## amorphous In-Ga-Zn-O (In:Ga:Zn = 3:1:1), Zn atom (neighbours O at 1.94, 1.95 and 1.99 Å; H at 1.70 Å; nearest metal In at 3.04 Å; 1.7 Å from the defect) at an O vacancy holding one H (charge -1; as H on metal; the missing O was bonded to 2 In and 2 Zn; nearest metals Zn at 1.8 Å, Zn at 1.9 Å, In at 2.1 Å, In at 2.6 Å and Zn at 3.7 Å)
LAK ΔSCF on r2SCAN geometries results
remark: not checked against measurements; a learned potential made the glass; it may ionize in a larger cell; metals trap two of the electrons, and in HSE06 such forms are almost never as stable as charge +1; without the cell's charged background, about 0.2 eV higher per unit of positive charge
XPS chemical shift ΔE_b of the Zn 2p level relative to its mean in the defect-free film: 0.11 eV

## non-crystalline In-Zn oxide of metal composition In:Zn = 2:1, Zn atom (neighbours O at 1.83, 1.85 and 2.01 Å; nearest metal In at 2.82 Å; 3.11 Å from the defect) at interstitial H (charge +1; as a hydroxyl; nearest metals Zn at 2.5 Å, In at 2.6 Å, In at 2.7 Å, In at 3.1 Å and Zn at 3.1 Å)
HSE06 ΔSCF on r2SCAN geometries results
remark: not checked against measurements; a learned potential made the glass; includes a lasting rearrangement of the glass; without the cell's charged background, about 0.2 eV higher per unit of positive charge
XPS chemical shift ΔE_b of the Zn 2p level relative to its mean in the defect-free film: 0.77 eV

## non-crystalline In-Zn oxide of metal composition In:Zn = 1:3, Zn atom (neighbours O at 1.97, 1.98 and 2.00 Å; H at 1.61 Å; nearest metal Zn at 2.82 Å; 1.61 Å from the defect) at an O vacancy holding one H (charge +1; as H on metal; the missing O was bonded to 1 In and 3 Zn; nearest metals Zn at 1.7 Å, Zn at 2.2 Å, In at 2.2 Å, Zn at 2.5 Å and Zn at 3.2 Å)
r2SCAN ΔSCF results
remark: not checked against measurements; a learned potential made the glass; without the cell's charged background, about 0.2 eV higher per unit of positive charge
XPS chemical shift ΔE_b of the Zn 2p level relative to its mean in the defect-free film: 0.60 eV

## non-crystalline In-Zn oxide of metal composition In:Zn = 1:5, Zn atom (neighbours O at 1.90, 1.94 and 2.01 Å; H at 1.80 Å; nearest metal Zn at 2.83 Å; 1.8 Å from the defect) at an O vacancy holding one H (charge +1; as H on metal; the missing O was bonded to 1 In and 3 Zn; nearest metals In at 2.0 Å, Zn at 2.1 Å, Zn at 2.3 Å, Zn at 3.1 Å and Zn at 3.2 Å)
HSE06 ΔSCF on r2SCAN geometries results
remark: not checked against measurements; a learned potential made the glass; without the cell's charged background, about 0.2 eV higher per unit of positive charge
XPS chemical shift ΔE_b of the Zn 2p level relative to its mean in the defect-free film: 0.47 eV

## amorphous In-Ga-Zn-O (In:Ga:Zn = 2:1:1), Zn atom (neighbours O at 1.99, 2.02, 2.04, 2.05 and 2.15 Å; nearest metal Ga at 2.75 Å), undefected host, quenched structure no. 8
r2SCAN ΔSCF results
remark: not checked against measurements; a learned potential made the glass
XPS chemical shift ΔE_b of the Zn 2p level relative to its mean in the defect-free film: -0.57 eV

## amorphous InGaZnO4 quenched at 270 K/ps, nearest metal to an H on metal at an O vacancy holding one H (charge -1; with two electrons trapped on metals)
r2SCAN ΔSCF results
remark: not checked against measurements; a learned potential made the glass; without the cell's charged background, about 0.2 eV higher per unit of positive charge; most sites may ionize in a larger cell; most sites include a lasting rearrangement of the glass; most sites are probably less stable than at charge +1
average Zn 2p binding energy shift for 9 sites occupied by Zn, with respect to the Zn average in the defect-free film: 0.25 eV
lowest Zn 2p binding energy shift among 9 Zn sites with respect to the Zn average in the defect-free film: 0.01 eV
highest zinc 2p binding-energy shift among the 9 sites occupied by zinc, with that element's mean in the defect-free film taken as zero: 0.67 eV

## amorphous Ga-Zn oxide (Ga:Zn = 2:1), Zn atom (neighbours O at 1.95, 1.99, 2.01 and 2.02 Å; nearest metal Zn at 2.94 Å; 2.43 Å from the defect) at interstitial H (charge +1; as a hydroxyl; nearest metals Ga at 2.4 Å, Zn at 2.4 Å, Ga at 2.6 Å, Ga at 3.1 Å and Ga at 3.3 Å)
HSE06 ΔSCF on r2SCAN geometries results
remark: not checked against measurements; a learned potential made the glass; without the cell's charged background, about 0.2 eV higher per unit of positive charge
XPS chemical shift ΔE_b of the Zn 2p level relative to its mean in the defect-free film: 0.83 eV

## non-crystalline Ga-Zn oxide of metal composition Ga:Zn = 1:1, Zn atom (with a share of the trapped electrons; neighbours O at 1.90 and 2.09 Å; nearest metal Zn at 2.62 Å; 1.56 Å from the defect) at an O vacancy (charge 0; the missing O was bonded to 1 Ga and 3 Zn; nearest metals Zn at 1.6 Å, Zn at 1.6 Å, Zn at 1.9 Å, Ga at 2.2 Å and Ga at 3.2 Å)
LAK ΔSCF on r2SCAN geometries results
remark: not checked against measurements; a learned potential made the glass
XPS chemical shift ΔE_b of the Zn 2p level relative to its mean in the defect-free film: 0.55 eV